First-principles data

Q: What does LDA give for the neutral H interstitial in Ba4SeTe3 (Cmmm) (32-atom cell, from the pure elements) (remark: doubtful: it includes the strain energy of another functional's geometry)?
A: The formation energy is 1.3 eV.

Q: What does r2SCAN+D4 give for Cu4Zn5 intermetallic (I4/mmm)?
A: The density of states within about 0.2 eV of the Fermi level is 0.204 states/eV per atom.

Q: What does r²SCAN give for NdNiSb2 (neodymium nickel antimonide) (P4/nmm)?
A: The density of states within about 0.2 eV of the Fermi level is 1.644 states/eV per atom, the spin polarisation near the Fermi level is 63.83 % and the largest spin moment on one atom is 3.342 μB.

Q: What does GGA-PBEsol give for Sn4GeTe5(11-20) (R-3m) (4.4 Å film)?
A: The ionization energy is 4.4 eV.

Task: estimate the optB88-vdW result for the (110) surface plane of PtCu4 intermetallic (I4/mmm) (7.7 Å film) (remark: doubtful: it includes the strain energy of another functional's geometry).
Answer: surface energy 1.7 J/m²

Q: What does r²SCAN give for the (100) surface plane of ZrIrSi (zirconium iridium silicide) (Pnma) (9.8 Å film)?
A: The surface energy is 2.6 J/m².

Q: What does HSE give for a neutral N vacancy (site 7 of 8) in InGa2Al5N8 (indium gallium aluminum nitride) (P3m1) (64-atom cell)?
A: The calculated widest gap near the Fermi level is 1.555 eV, the calculated gap between filled and empty levels is 0.000 eV, the net spin moment of the cell is 1 μB and the largest spin moment on one atom is 0.055 μB.

Q: What does r²SCAN give for As substituting for Se (site 1 of 5) in a sheet of Ga8Te3Se5 (6.67% As) (remark: doubtful)?
A: The ionization energy is 5.7 eV.

Task: estimate the HSE result for V10CuAu intermetallic (C2/m).
Answer: density of states within about 0.4 eV of the Fermi level 0.662 states/eV per atom and energy of mixing from V5Au and V5Cu in the Cmmm structure -6.416 meV/atom

Q: What does HSE give for a Bi-for-La substitution in a sheet of LaFI2 (1 in 9)?
A: The ionization energy is 7.2 eV.

Task: estimate the LDA result for a neutral Al-on-Ge antisite in Ni4AlGe (nickel aluminum germanide) (Pmc2_1) (24-atom cell).
Answer: density of states within about 0.4 eV of the Fermi level 0.571 states/eV per atom

Q: What does SCAN+rVV10 give for Ag12InAu3 (Im-3m) (remark: doubtful: it includes the strain energy of another functional's geometry)?
A: The formation energy is -0.1 eV per atom.